Calculated properties

GeAsSe (space group Pnna), P on Se's site / r²SCAN+rVV10 / nearest-neighbor P-Ge distance (charge state +1) 2.31 Å / P off-site displacement, q = +1 0.79 Å / nearest-neighbor P-Ge distance (charge state 0) 2.30 Å / P off-site displacement, q = 0 0.22 Å / nearest-neighbor P-Ge distance (charge state -1) 2.26 Å / P off-site displacement, q = -1 0.14 Å
cristobalite-like GeSe2 (space group I-42d), P on Se's site / r²SCAN+rVV10 / nearest-neighbor P-Ge distance (charge state +1) 2.29 Å / P off-site displacement, q = +1 0.91 Å / nearest-neighbor P-Ge distance (charge state 0) 2.32 Å / P off-site displacement, q = 0 0.22 Å / nearest-neighbor P-Ge distance (charge state -1) 2.25 Å / P off-site displacement, q = -1 0.08 Å
rutile GeO2 (space group P42/mnm), P on O's site / DD-RSH-CAM / nearest-neighbor P-Ge distance (charge state -1) 2.12 Å / P off-site displacement, q = -1 0.51 Å